Relaxed structures from a DFT study of Au on Ge's site at the 30° Shockley partial in Ge (Fd-3m)

They can include metastable forms and reference structures, such as a clean host or a free molecule. Learned potentials proposed many of the starting structures, and made any amorphous part.

The defect in the perfect supercell (AuGe575, net moment 1 μB), relaxed in r2SCAN:
576
Lattice="20.8635 -19.6703 0 20.8635 19.6703 0 0 0 16.0607" pbc="T T T"
Ge 20.863 -17.212 -0.001
Ge 23.18 -16.396 0.001
Ge 16.227 -13.93 -0.001
Ge 23.178 -13.937 0.003
Ge 18.546 -13.111 0
Ge 25.494 -13.121 0.005
Ge 18.544 -10.653 0.001
Ge 25.49 -10.663 0.009
Ge 13.908 -9.835 -0.001
Ge 20.863 -9.834 0.003
Ge 27.806 -9.848 0.011
Ge 13.91 -7.376 0
Ge 20.865 -7.375 0.002
Ge 27.804 -7.39 0.019
Ge 9.272 -6.558 -0.002
Ge 16.227 -6.556 0.001
Ge 23.184 -6.557 0.004
Ge 30.129 -6.592 0.008
Ge 9.274 -4.099 -0.001
Ge 16.23 -4.097 0.001
Ge 23.188 -4.099 0.002
Ge 11.592 -3.279 0
Ge 18.547 -3.276 0.002
Ge 25.508 -3.283 0
Ge 4.635 -0.824 -0.001
Ge 11.592 -0.82 0.002
Ge 18.547 -0.817 0.001
Ge 25.506 -0.824 -0.001
Ge 6.954 -0.006 0.001
Ge 13.91 0 0.002
Ge 20.865 0.002 0.001
Ge 6.952 2.451 0.003
Ge 13.908 2.459 0.003
Ge 20.863 2.461 0
Ge 9.27 3.269 0.006
Ge 16.224 3.286 0
Ge 23.182 3.278 -0.001
Ge 9.266 5.724 0.007
Ge 16.219 5.747 0
Ge 23.179 5.737 -0.001
Ge 11.584 6.54 0.013
Ge 18.538 6.564 0
Ge 11.579 8.994 0.012
Ge 13.886 9.847 0.024
Ge 13.806 12.301 0.051
Ge 19.704 -16.392 2.006
Ge 19.702 -13.934 2.008
Ge 26.656 -13.939 2.013
Ge 15.068 -13.112 2.006
Ge 22.02 -13.115 2.01
Ge 15.067 -10.653 2.007
Ge 22.017 -10.657 2.012
Ge 28.972 -10.662 2.017
Ge 10.43 -9.836 2.005
Ge 17.385 -9.833 2.009
Ge 24.334 -9.838 2.015
Ge 10.432 -7.377 2.005
Ge 17.387 -7.375 2.009
Ge 24.332 -7.38 2.017
Ge 31.282 -7.381 2.031
Ge 12.75 -6.557 2.007
Ge 19.705 -6.555 2.01
Ge 26.648 -6.562 2.021
Ge 5.796 -4.101 2.005
Ge 12.752 -4.098 2.008
Ge 19.707 -4.096 2.01
Ge 26.672 -4.105 2.005
Ge 33.613 -4.108 1.995
Ge 8.114 -3.281 2.007
Ge 15.07 -3.278 2.009
Ge 22.027 -3.278 2.009
Ge 28.999 -3.295 1.992
Ge 35.929 -3.281 1.996
Ge 1.16 -0.821 2.005
Ge 8.114 -0.824 2.009
Ge 15.07 -0.819 2.009
Ge 22.026 -0.819 2.008
Ge 28.987 -0.833 2
Ge 35.934 -0.822 2
Ge 3.478 -0.003 2.007
Ge 10.432 -0.005 2.01
Ge 17.387 0.003 2.008
Ge 24.345 -0.002 2.006
Ge 31.305 -0.013 1.992
Ge 38.25 0.001 2.003
Ge 3.477 2.456 2.009
Ge 10.431 2.452 2.013
Ge 17.385 2.463 2.008
Ge 24.342 2.457 2.006
Ge 31.3 2.452 1.997
Ge 38.25 2.459 2.005
Ge 5.794 3.274 2.01
Ge 12.749 3.27 2.014
Ge 19.703 3.281 2.008
Ge 26.66 3.275 2.004
Ge 33.615 3.28 2.003
Ge 12.747 5.727 2.018
Ge 19.7 5.74 2.006
Ge 26.658 5.734 2.005
Ge 33.613 5.739 2.005
Ge 15.063 6.549 2.016
Ge 8.109 6.551 2.014
Ge 22.019 6.558 2.006
Ge 28.976 6.555 2.003
Ge 15.058 9.007 2.021
Ge 22.017 9.017 2.003
Ge 28.976 9.014 2.004
Ge 10.426 9.829 2.017
Ge 17.37 9.842 2.004
Ge 24.336 9.834 2.005
Ge 17.361 12.301 1.989
Ge 24.337 12.293 2.002
Ge 19.689 13.115 1.997
Ge 26.656 13.112 2.004
Ge 19.704 15.573 2.001
Ge 22.023 16.391 2.004
Ge 33.601 -6.566 2.07
Ge 20.863 -17.212 4.014
Ge 23.181 -16.393 4.016
Ge 16.226 -13.932 4.014
Ge 23.18 -13.935 4.017
Ge 18.544 -13.113 4.016
Ge 25.497 -13.116 4.019
Ge 11.589 -10.654 4.013
Ge 18.543 -10.654 4.017
Ge 25.497 -10.658 4.021
Ge 13.908 -9.834 4.015
Ge 20.86 -9.835 4.019
Ge 27.814 -9.839 4.023
Ge 13.909 -7.375 4.015
Ge 20.86 -7.376 4.02
Ge 27.809 -7.38 4.027
Ge 9.272 -6.558 4.013
Ge 16.228 -6.555 4.017
Ge 23.176 -6.556 4.023
Ge 30.125 -6.563 4.033
Ge 9.274 -4.1 4.014
Ge 16.23 -4.097 4.017
Ge 23.188 -4.098 4.016
Ge 30.14 -4.104 4.015
Ge 37.089 -4.096 4.005
Ge 4.638 -3.28 4.013
Ge 11.592 -3.28 4.016
Ge 18.548 -3.275 4.018
Ge 25.509 -3.281 4.013
Ge 32.456 -3.277 4
Ge 4.638 -0.822 4.014
Ge 11.593 -0.823 4.017
Ge 18.547 -0.816 4.017
Ge 25.505 -0.823 4.013
Ge 32.456 -0.82 4.006
Ge 39.409 -0.82 4.01
Ge 0 -0.001 4.012
Ge 6.955 -0.003 4.016
Ge 13.911 -0.003 4.019
Ge 20.866 0.002 4.016
Ge 27.825 -0.008 4.009
Ge 34.773 0.001 4.007
Ge 6.955 2.456 4.018
Ge 13.91 2.455 4.021
Ge 20.863 2.461 4.016
Ge 27.821 2.452 4.01
Ge 34.773 2.459 4.011
Ge 9.272 3.275 4.019
Ge 16.228 3.275 4.02
Ge 23.182 3.278 4.015
Ge 30.138 3.274 4.006
Ge 37.09 3.28 4.012
Ge 9.271 5.733 4.021
Ge 16.227 5.732 4.022
Ge 23.179 5.737 4.014
Ge 30.136 5.735 4.009
Ge 11.589 6.553 4.023
Ge 18.541 6.56 4.015
Ge 25.498 6.554 4.013
Ge 32.453 6.558 4.012
Ge 11.586 9.012 4.025
Ge 18.538 9.02 4.012
Ge 25.497 9.013 4.012
Ge 13.904 9.831 4.028
Ge 20.857 9.837 4.012
Ge 27.815 9.833 4.012
Ge 13.91 12.286 4.048
Ge 20.857 12.295 4.006
Ge 27.818 12.292 4.01
Ge 16.222 13.115 4.009
Ge 23.178 13.113 4.008
Ge 23.183 15.571 4.011
Ge 18.544 16.392 4.008
Ge 19.704 -16.391 6.021
Ge 19.704 -13.933 6.023
Ge 26.659 -13.935 6.026
Ge 15.067 -13.111 6.021
Ge 22.021 -13.114 6.025
Ge 15.067 -10.653 6.022
Ge 22.021 -10.655 6.026
Ge 28.975 -10.656 6.03
Ge 10.43 -9.835 6.021
Ge 17.384 -9.833 6.024
Ge 24.339 -9.836 6.028
Ge 10.431 -7.377 6.021
Ge 17.386 -7.375 6.026
Ge 24.338 -7.378 6.03
Ge 31.291 -7.378 6.037
Ge 12.749 -6.557 6.023
Ge 19.704 -6.554 6.028
Ge 26.654 -6.558 6.033
Ge 33.606 -6.552 6.022
Ge 5.798 -4.1 6.019
Ge 12.752 -4.099 6.024
Ge 19.709 -4.096 6.025
Ge 26.663 -4.1 6.025
Ge 33.614 -4.094 6.009
Ge 8.116 -3.28 6.021
Ge 15.07 -3.279 6.025
Ge 22.03 -3.278 6.025
Ge 28.981 -3.281 6.023
Ge 35.933 -3.276 6.013
Ge 1.161 -0.819 6.019
Ge 8.116 -0.822 6.023
Ge 15.07 -0.82 6.026
Ge 22.027 -0.819 6.024
Ge 28.98 -0.823 6.021
Ge 35.932 -0.818 6.015
Ge 3.479 0 6.021
Ge 10.433 -0.002 6.024
Ge 17.388 0.001 6.027
Ge 24.346 -0.003 6.023
Ge 31.295 0.005 6.012
Ge 38.25 0.001 6.017
Ge 3.478 2.458 6.023
Ge 10.432 2.456 6.026
Ge 17.387 2.461 6.029
Ge 24.342 2.456 6.022
Ge 31.295 2.462 6.016
Ge 38.25 2.46 6.019
Ge 5.796 3.277 6.025
Ge 12.75 3.277 6.027
Ge 19.704 3.281 6.024
Ge 26.662 3.272 6.02
Ge 33.614 3.281 6.017
Ge 12.748 5.735 6.03
Ge 19.701 5.741 6.024
Ge 26.658 5.733 6.021
Ge 33.613 5.739 6.019
Ge 8.113 6.556 6.028
Ge 15.066 6.553 6.029
Ge 22.02 6.558 6.022
Ge 28.976 6.555 6.017
Ge 15.067 9.01 6.033
Ge 22.017 9.016 6.021
Ge 28.975 9.014 6.019
Ge 10.43 9.833 6.032
Ge 17.381 9.839 6.023
Ge 24.337 9.834 6.02
Ge 17.392 12.297 6.013
Ge 24.341 12.292 6.016
Ge 19.708 13.116 6.016
Ge 26.659 13.112 6.018
Ge 19.706 15.575 6.015
Ge 22.025 16.393 6.018
Ge 20.865 -17.21 8.028
Ge 23.183 -16.391 8.03
Ge 16.227 -13.93 8.028
Ge 23.182 -13.933 8.031
Ge 18.545 -13.111 8.03
Ge 25.5 -13.114 8.034
Ge 11.589 -10.653 8.028
Ge 18.544 -10.653 8.031
Ge 25.5 -10.656 8.035
Ge 13.907 -9.833 8.03
Ge 20.862 -9.834 8.033
Ge 27.818 -9.836 8.039
Ge 13.908 -7.375 8.031
Ge 20.865 -7.376 8.036
Ge 27.818 -7.377 8.04
Ge 9.271 -6.558 8.029
Ge 16.226 -6.555 8.033
Ge 23.185 -6.556 8.038
Ge 30.135 -6.559 8.046
Ge 9.274 -4.1 8.03
Ge 16.23 -4.097 8.033
Ge 23.189 -4.098 8.035
Ge 30.143 -4.1 8.031
Ge 37.093 -4.092 8.021
Ge 4.641 -3.279 8.027
Ge 11.592 -3.279 8.031
Ge 18.549 -3.277 8.034
Ge 25.51 -3.282 8.037
Ge 32.456 -3.266 8.012
Ge 4.64 -0.82 8.028
Ge 11.592 -0.821 8.032
Ge 18.548 -0.818 8.034
Ge 25.505 -0.823 8.033
Ge 32.455 -0.811 8.018
Ge 39.412 -0.817 8.024
Ge 0.003 0.002 8.026
Ge 6.957 -0.001 8.03
Ge 13.91 0 8.033
Ge 20.866 0.001 8.032
Ge 27.825 -0.007 8.033
Ge 34.775 0.005 8.022
Ge 6.956 2.458 8.032
Ge 13.909 2.459 8.035
Ge 20.864 2.461 8.032
Ge 27.821 2.453 8.03
Ge 34.774 2.463 8.024
Ge 9.274 3.278 8.033
Ge 16.225 3.283 8.038
Ge 23.183 3.278 8.031
Ge 30.135 3.281 8.024
Ge 37.092 3.282 8.026
Ge 9.273 5.737 8.036
Ge 16.223 5.744 8.041
Ge 23.18 5.737 8.03
Ge 30.135 5.739 8.026
Ge 11.59 6.558 8.037
Ge 18.541 6.561 8.033
Ge 25.499 6.554 8.029
Ge 32.453 6.559 8.026
Ge 11.588 9.017 8.04
Ge 18.538 9.02 8.033
Ge 25.497 9.013 8.029
Ge 13.906 9.84 8.036
Ge 20.859 9.838 8.03
Ge 27.816 9.832 8.028
Ge 13.917 12.296 7.997
Ge 20.871 12.295 8.021
Ge 27.816 12.291 8.028
Ge 16.231 13.119 8.017
Ge 23.187 13.114 8.024
Ge 23.187 15.572 8.024
Ge 18.549 16.395 8.023
Ge 19.707 -16.389 10.035
Ge 19.705 -13.93 10.037
Ge 26.66 -13.934 10.041
Ge 15.068 -13.11 10.035
Ge 22.023 -13.112 10.039
Ge 15.068 -10.652 10.037
Ge 22.021 -10.654 10.04
Ge 28.979 -10.655 10.046
Ge 10.43 -9.835 10.037
Ge 17.386 -9.833 10.039
Ge 24.34 -9.836 10.042
Ge 10.431 -7.377 10.037
Ge 17.387 -7.375 10.04
Ge 24.347 -7.378 10.047
Ge 12.749 -6.556 10.039
Ge 19.705 -6.555 10.042
Ge 33.618 -6.543 9.975
Ge 5.797 -4.1 10.035
Ge 12.751 -4.098 10.039
Ge 19.708 -4.096 10.041
Ge 26.675 -4.103 10.046
Ge 33.614 -4.085 10.013
Ge 8.114 -3.28 10.037
Ge 15.069 -3.278 10.04
Ge 22.027 -3.278 10.042
Ge 35.936 -3.272 10.028
Ge 1.165 -0.817 10.033
Ge 8.115 -0.821 10.038
Ge 15.07 -0.819 10.041
Ge 22.026 -0.819 10.04
Ge 28.988 -0.83 10.041
Ge 35.937 -0.813 10.028
Ge 3.482 0.001 10.035
Ge 10.433 -0.001 10.039
Ge 17.387 0.003 10.042
Ge 24.345 -0.002 10.04
Ge 31.299 0.008 10.027
Ge 38.254 0.006 10.031
Ge 3.48 2.459 10.037
Ge 10.432 2.457 10.041
Ge 17.385 2.463 10.044
Ge 24.342 2.457 10.039
Ge 31.297 2.466 10.031
Ge 38.253 2.464 10.033
Ge 5.797 3.278 10.039
Ge 12.75 3.279 10.042
Ge 19.704 3.282 10.04
Ge 26.661 3.275 10.037
Ge 33.615 3.285 10.031
Ge 12.748 5.739 10.045
Ge 19.7 5.741 10.042
Ge 26.658 5.734 10.037
Ge 33.613 5.742 10.034
Ge 8.113 6.556 10.043
Ge 15.06 6.573 10.049
Ge 22.02 6.558 10.038
Ge 28.976 6.555 10.036
Ge 22.017 9.017 10.039
Ge 28.975 9.014 10.037
Ge 10.432 9.839 10.049
Ge 17.375 9.848 10.04
Ge 24.337 9.834 10.036
Ge 17.398 12.306 10.021
Ge 24.338 12.293 10.037
Ge 19.714 13.12 10.026
Ge 26.657 13.112 10.037
Ge 19.716 15.578 10.027
Ge 22.031 16.395 10.03
Ge 31.304 -7.372 10.053
Ge 26.671 -6.561 10.053
Ge 29 -3.293 10.053
Ge 15.051 9.042 10.059
Ge 20.868 -17.207 12.043
Ge 23.184 -16.391 12.044
Ge 16.229 -13.927 12.042
Ge 23.182 -13.932 12.046
Ge 18.547 -13.109 12.045
Ge 25.499 -13.116 12.049
Ge 11.59 -10.654 12.044
Ge 18.546 -10.652 12.046
Ge 25.497 -10.657 12.049
Ge 13.908 -9.834 12.045
Ge 20.864 -9.833 12.048
Ge 13.909 -7.376 12.046
Ge 20.866 -7.375 12.049
Ge 9.271 -6.557 12.045
Ge 16.227 -6.555 12.047
Ge 9.274 -4.099 12.045
Ge 16.229 -4.097 12.047
Ge 23.189 -4.098 12.049
Ge 37.112 -4.081 12.031
Ge 4.637 -3.28 12.043
Ge 11.592 -3.279 12.046
Ge 18.547 -3.277 12.048
Ge 32.486 -3.271 12.04
Ge 4.637 -0.822 12.044
Ge 11.592 -0.82 12.047
Ge 18.547 -0.817 12.048
Ge 25.507 -0.824 12.047
Ge 32.465 -0.808 12.031
Ge 39.419 -0.809 12.038
Ge 0.008 0.006 12.04
Ge 6.956 -0.002 12.045
Ge 13.91 0.001 12.048
Ge 20.866 0.001 12.047
Ge 27.826 -0.006 12.046
Ge 34.781 0.013 12.035
Ge 6.955 2.456 12.047
Ge 13.908 2.46 12.05
Ge 20.863 2.46 12.047
Ge 27.821 2.453 12.044
Ge 34.777 2.47 12.037
Ge 9.273 3.277 12.048
Ge 23.182 3.279 12.046
Ge 30.139 3.275 12.043
Ge 37.096 3.286 12.041
Ge 23.179 5.737 12.046
Ge 30.137 5.735 12.044
Ge 18.538 6.565 12.048
Ge 25.498 6.555 12.044
Ge 32.454 6.557 12.043
Ge 18.534 9.025 12.049
Ge 25.497 9.014 12.044
Ge 20.854 9.839 12.044
Ge 27.815 9.834 12.044
Ge 20.853 12.298 12.044
Ge 27.817 12.293 12.044
Ge 13.88 12.398 11.992
Ge 16.217 13.13 12.016
Ge 23.174 13.113 12.044
Ge 23.182 15.572 12.042
Ge 18.561 16.404 12.031
Ge 27.817 -9.841 12.054
Ge 27.844 -7.382 12.062
Ge 23.185 -6.557 12.051
Ge 30.189 -6.586 12.102
Ge 30.174 -4.121 12.062
Ge 25.51 -3.283 12.05
Ge 16.224 3.287 12.05
Ge 9.271 5.736 12.051
Ge 16.219 5.749 12.054
Ge 11.59 6.562 12.051
Ge 11.586 9.024 12.062
Ge 13.882 9.915 12.066
Au 33.593 -6.551 14.049
Ge 33.73 -4.092 13.989
Ge 35.986 -3.209 14.034
Ge 1.156 -0.824 14.05
Ge 35.966 -0.765 14.042
Ge 31.306 -0.01 14.046
Ge 38.278 0.033 14.046
Ge 31.301 2.454 14.049
Ge 38.266 2.483 14.049
Ge 33.616 3.279 14.048
Ge 17.345 12.308 14.045
Ge 19.677 13.116 14.049
Ge 19.7 15.574 14.046
Ge 22.02 16.389 14.049
Ge 19.717 -16.377 14.051
Ge 26.64 -13.958 14.057
Ge 19.71 -13.922 14.053
Ge 15.069 -13.112 14.051
Ge 22.027 -13.108 14.055
Ge 15.067 -10.653 14.053
Ge 22.024 -10.651 14.056
Ge 28.934 -10.706 14.065
Ge 10.43 -9.836 14.051
Ge 17.386 -9.834 14.054
Ge 24.343 -9.835 14.059
Ge 31.319 -7.482 14.12
Ge 10.431 -7.377 14.052
Ge 17.387 -7.375 14.055
Ge 24.347 -7.377 14.058
Ge 12.749 -6.556 14.053
Ge 19.705 -6.555 14.056
Ge 26.67 -6.563 14.062
Ge 5.796 -4.1 14.051
Ge 12.751 -4.098 14.054
Ge 19.708 -4.097 14.055
Ge 26.673 -4.104 14.056
Ge 8.114 -3.28 14.052
Ge 15.069 -3.278 14.055
Ge 22.027 -3.279 14.055
Ge 28.996 -3.291 14.054
Ge 8.114 -0.821 14.053
Ge 15.069 -0.819 14.055
Ge 22.026 -0.82 14.055
Ge 28.988 -0.831 14.051
Ge 3.474 -0.008 14.052
Ge 10.432 -0.001 14.055
Ge 17.387 0.003 14.055
Ge 24.345 -0.002 14.053
Ge 3.47 2.448 14.053
Ge 10.431 2.458 14.056
Ge 17.385 2.463 14.056
Ge 24.342 2.457 14.053
Ge 5.786 3.26 14.055
Ge 12.748 3.28 14.057
Ge 19.703 3.283 14.054
Ge 26.661 3.275 14.051
Ge 12.745 5.74 14.059
Ge 19.699 5.742 14.054
Ge 26.658 5.734 14.052
Ge 33.614 5.738 14.05
Ge 8.09 6.518 14.06
Ge 15.054 6.582 14.057
Ge 22.018 6.559 14.053
Ge 28.976 6.555 14.05
Ge 22.016 9.018 14.052
Ge 28.976 9.014 14.051
Ge 15.041 9.051 14.06
Ge 10.377 9.765 14.072
Ge 17.366 9.849 14.053
Ge 24.335 9.835 14.051
Ge 24.337 12.293 14.05
Ge 26.656 13.112 14.051
Ge 30.17 -4.129 16.045
Ge 37.086 -4.097 16.046
Ge 32.501 -3.327 16.004
Ge 32.471 -0.846 16.043
Ge 16.149 13.112 16.044
Ge 11.59 -10.655 16.059
Ge 4.636 -3.281 16.058
Ge 39.41 -0.818 16.056
Ge 0.001 -0.001 16.059
Ge 27.826 -0.007 16.057
Ge 34.779 0.002 16.052
Ge 27.821 2.453 16.058
Ge 34.774 2.462 16.057
Ge 30.138 3.275 16.055
Ge 37.094 3.281 16.057
Ge 30.137 5.735 16.057
Ge 25.498 6.555 16.059
Ge 32.454 6.557 16.058
Ge 18.532 9.023 16.057
Ge 25.497 9.014 16.058
Ge 20.853 9.838 16.058
Ge 27.815 9.834 16.058
Ge 20.85 12.297 16.052
Ge 27.817 12.293 16.058
Ge 23.173 13.113 16.056
Ge 23.18 15.571 16.056
Ge 18.543 16.391 16.055
